Simulation summary

| formula | symmetry | case | method | remark | result |
|---|---|---|---|---|---|
| MoNbTi | I4mm | - | RPBE | - | density of electronic states g(E) within roughly 0.2 eV on either side of the Fermi level 1.499 states/eV per atom; mean Fermi velocity ⟨vF⟩ 3.023 10⁵ m/s |
| B2 RuTi | Pm3̄m | - | GGA-PBEsol | - | density of electronic states g(E) within roughly 0.2 eV on either side of the Fermi level 0.268 states/eV per atom; mean Fermi velocity ⟨vF⟩ 6.645 10⁵ m/s; isotropic shear modulus μ (Hill approximation) 117.5 GPa; Young's modulus (Voigt–Reuss–Hill average) 302.0 GPa; c11 450.9 GPa; c12 126.5 GPa |
| β-LiAl | Fd-3m | - | GGA-PBEsol | - | density of electronic states g(E) within roughly 0.2 eV on either side of the Fermi level 0.180 states/eV per atom; mean Fermi velocity ⟨vF⟩ 5.512 10⁵ m/s; Drude ħω_p (rms average over x, y and z) 3.056 eV; product of resistivity and electron mean free path, averaged over directions 30.49 10⁻¹⁶ Ω m² |
| hexagonal NiSe | - | - | r²SCAN | - | density of electronic states g(E) within roughly 0.2 eV on either side of the Fermi level 0.607 states/eV per atom; isotropic shear modulus μ (Hill approximation) 23.97 GPa; Young's modulus (Voigt–Reuss–Hill average) 67.61 GPa; c11 170.8 GPa; c12 125.0 GPa; c13 91.57 GPa |
| CNb₂P MAX phase | - | - | BLYP | - | density of electronic states g(E) within roughly 0.2 eV on either side of the Fermi level 0.356 states/eV per atom |
| VNbCN | P3m1 | - | r²SCAN | - | density of electronic states g(E) within roughly 0.2 eV on either side of the Fermi level 0.502 states/eV per atom; mean Fermi velocity ⟨vF⟩ 3.557 10⁵ m/s |
| NTiW | P3m1 | - | GGA-PBE | - | density of electronic states g(E) within roughly 0.2 eV on either side of the Fermi level 0.429 states/eV per atom; mean Fermi velocity ⟨vF⟩ 5.234 10⁵ m/s |
| L12 GeNi₃ | - | at 4 GPa | GGA-PBEsol | doubtful | density of electronic states g(E) within roughly 0.2 eV on either side of the Fermi level 0.467 states/eV per atom |
| N₂NbV | P6̄m2 | - | DFT-LDA | - | density of electronic states g(E) within roughly 0.2 eV on either side of the Fermi level 0.310 states/eV per atom; mean Fermi velocity ⟨vF⟩ 3.323 10⁵ m/s |
| rock-salt NZr | Fm3̄m | +1.5% uniaxial strain along [110], other dimensions held | vdW-DF2 | - | density of electronic states g(E) within roughly 0.2 eV on either side of the Fermi level 0.380 states/eV per atom; mean Fermi velocity ⟨vF⟩ 9.138 10⁵ m/s; energy relative to the unstrained structure 3.192 meV atom⁻¹; longitudinal stress in uniaxial tension (+) or compression (−) 5.221 GPa |
| fcc Ca | - | - | DFT-LDA | - | density of electronic states g(E) within roughly 0.2 eV on either side of the Fermi level 1.204 states/eV per atom; mean Fermi velocity ⟨vF⟩ 3.362 10⁵ m/s; Drude ħω_p (rms average over x, y and z) 3.581 eV; product of resistivity and electron mean free path, averaged over directions 12.19 10⁻¹⁶ Ω m² |
| TaMoN2 | P-6m2 | on the lattice of VMoN2 | GGA-PBEsol | - | density of electronic states g(E) within roughly 0.2 eV on either side of the Fermi level 0.333 states/eV per atom |